Computed values

formula  space group  case  functional  remark  result
CsScMo2O8  P-3m1  F_O, site 2d at 1/3 2/3 0.06  r2SCAN with HSE06 band edges  further charges may be stable  no. of unpaired electrons for defect charge +1 0.00; no. of unpaired electrons for defect charge 0 1
La2ZnPdO6  P21/c  V_O, site 4e at 0.34 0.21 0.05  r2SCAN with HSE06 band edges  further charges may be stable  no. of unpaired electrons for defect charge +2 0.00; no. of unpaired electrons for defect charge +1 1; no. of unpaired electrons for defect charge 0 0.00
Bi4Ge3O12  I-43d  Al on Ge's site  r2SCAN with HSE06 band edges  further charges may be stable  no. of unpaired electrons for defect charge 0 1; no. of unpaired electrons for defect charge -1 0.00
Sr2BN2F  Pnma  V_Sr, site 4c at 0.18 0.25 0.52  r2SCAN with HSE06 band edges  further charges may be stable  no. of unpaired electrons for defect charge -1 1; no. of unpaired electrons for defect charge -2 0.00